Calculated properties

With r2SCAN meta-GGA, we obtain for monoclinic gadolinium pyrosilicate in P2_1/c (remark: the magnetic order is undecided) a magnetic moment of 0.00 Bohr magnetons per atom.
With r2SCAN meta-GGA, we obtain for orthorhombic LiOsO4 in Cmmm a magnetic moment of 0.00 Bohr magnetons per atom.
With r2SCAN meta-GGA, we obtain for tetragonal Re8Al9Ge7 in P4mm a magnetic moment of 0.00 Bohr magnetons per atom.
Calculations on cubic aluminum fluoride with r2SCAN meta-GGA yield a magnetic moment of 0.00 Bohr magnetons per atom.
Calculations on Ta2MoHg in P4/nmm with DFT (PBEsol) yield a magnetic moment of 0.00 Bohr magnetons per atom.
With r2SCAN meta-GGA, we obtain for cubic Co7Pt24Si in Pm-3m a magnetic moment of 0.67 Bohr magnetons per atom.
With r²SCAN+U, we obtain for triclinic Ba2Sr2BiNi8V7O32 in P1 a magnetic moment of 0.00 Bohr magnetons per atom.
With r²SCAN+rVV10, we obtain for monoclinic In2AlAs3 in Cc a magnetic moment of 0.00 Bohr magnetons per atom.
With r²SCAN+rVV10, we obtain for cubic Ba2AgSb in Fm-3m a magnetic moment of 0.00 Bohr magnetons per atom.
With r²SCAN+rVV10, we obtain for Ni3P in Pnma a magnetic moment of 0.00 Bohr magnetons per atom.
Calculations on trigonal ZnBe3Te4 in P3m1 with r2SCAN meta-GGA yield a magnetic moment of 0.00 Bohr magnetons per atom.
With r2SCAN meta-GGA, we obtain for monoclinic MoRhSi2 in P2_1 a magnetic moment of 0.00 Bohr magnetons per atom.
Calculations on monoclinic RbB4CN3 in C2/c with r2SCAN meta-GGA yield a magnetic moment of 0.00 Bohr magnetons per atom.
Calculations on orthorhombic BaPa2O6 in Pnma with r2SCAN meta-GGA yield a magnetic moment of 0.00 Bohr magnetons per atom.
With r2SCAN meta-GGA, we obtain for hexagonal Ti4C3Te in P6_3/mmc a magnetic moment of 0.00 Bohr magnetons per atom.
With r2SCAN meta-GGA, we obtain for tetragonal CuAu4Be in P4/mmm a magnetic moment of 0.00 Bohr magnetons per atom.